First-principles data

formula & case & theory & remark & energy gain on capture of a free O atom (positive if bound) without change of the charge state +1 [eV] & E_bind(O) (isolated-atom reference, exothermic positive, EF at midgap of Al₀.₂₅Ga₀.₇₅N) [eV] \\
\hline
O-decorated V_N near the interface between Al₂O₃ and Al₀.₂₅Ga₀.₇₅N(0001) & 1.5 Å into the Al0.25Ga0.75N from interface 1, the Ga face, (0001), of Al0.25Ga0.75N against Al2O3 & HISS & one site in one model; the defect moves or rebonds away from this site; not checked against measurements & 7.45 & 7.45 \\